[RPBE//r2SCAN+rVV10] TiN(111) + 1 ML O (next-layer N sites) + 1/3 ML H (on O), reaction O-H* + Ru(acac)2(CO)2 → O-Ru(acac)(CO)2* + Hacac (Ru(acac)2(CO)2 = bis(acetylacetonato)dicarbonylruthenium), 1.62 nm² cell (remark: not checked against measurements): ΔE, separated reactants → separated products = 0.70 eV, reaction energy from the separated reactants to the separated products, with the surface annealed = 0.52 eV
[rev-vdW-DF2//r2SCAN+rVV10] amorphous SiO2 with 4.1 OH/nm², reaction O-H* + Mo(MeCp)(CO)2(NO) → O-Mo(CO)2(NO)* + MeCpH (Mo(MeCp)(CO)2(NO) = dicarbonyl(methylcyclopentadienyl)(nitrosyl)molybdenum) at a full inhibitor layer of (dimethylamino)trimethylsilane (bound by SiMe3(NMe2) + H* → SiC3H9* + C2H7N; 2.8 per nm²), less one molecule per cell,, 1.45 nm² cell (remark: not checked against measurements; includes a rearrangement of the surface; one patch of a glass that a learned potential made; the slab has a lower form): reaction energy to the adsorbed products, relative to the separated reactants = 0.24 eV
[rev-vdW-DF2//r2SCAN+rVV10] bare (110) face of tungsten, reaction MoCl5 → MoCl4* + Cl* at a full inhibitor layer of acetone (bound by acetone → C3H5O* + ½ H2; 4.7 per nm²), 1.48 nm² cell (remark: not checked against measurements; a product has no bond to the surface, and might desorb; the inhibitors move aside, over an unknown barrier): reaction energy to the adsorbed products, relative to the separated reactants = -1.18 eV
[optB88-vdW//r2SCAN+rVV10] bare (111) face of rhodium, reaction HfCl4 → HfCl4* (between the inhibitors) at a full inhibitor layer of (dimethylamino)trimethylsilane (bound by SiMe3(NMe2) → SiC5H14N* + ½ H2; 2.0 per nm²), 0.99 nm² cell (remark: not checked against measurements; its electronic state is in doubt; r2SCAN+rVV10's magnetism here may be an artefact; the inhibitors move aside, over an unknown barrier): reaction energy to the adsorbed products, relative to the separated reactants = -1.39 eV
[optB88-vdW//r2SCAN+rVV10] amorphous HfO2 with 6.7 OH/nm², reaction HfCl4 → HfCl4* (between the inhibitors) at a full inhibitor layer of pinacolborane (bound by HBpin + H* → BC6H12O2* + H2; 3.3 per nm²), less one molecule per cell,, 1.19 nm² cell (remark: not checked against measurements; one patch of a glass that a learned potential made): reaction energy to the adsorbed products, relative to the separated reactants = -1.79 eV
[rev-vdW-DF2//r2SCAN+rVV10] bare (0001) face of ruthenium, reaction TiI4 → TiI3* + I* at a full inhibitor layer of aniline (bound by aniline → C6H6N* + ½ H2; 1.9 per nm²), 1.57 nm² cell (remark: not checked against measurements; other bonds change too; the inhibitors move aside, over an unknown barrier): reaction energy to the adsorbed products, relative to the separated reactants = -4.23 eV
[r2SCAN+rVV10] bare (111) face of copper, reaction Ru(chd)(CO)3 → Ru(chd)(CO)2* + CO* (Ru(chd)(CO)3 = tricarbonyl(1,3-cyclohexadiene)ruthenium) at a full inhibitor layer of acetic acid (bound by AcOH → C2H3O2* + ½ H2; 6.7 per nm²), less one molecule per cell,, 1.48 nm² cell (remark: not checked against measurements): reaction energy to the adsorbed products, relative to the separated reactants = 0.12 eV